Calculated properties

r2SCAN meta-GGA gives B2Mn7Sc3 [R-3m] a N(E_F) of 0.61 per eV per atom. r2SCAN meta-GGA gives In4Mg2SrZn [R-3m] a N(E_F) of 0.31 per eV per atom.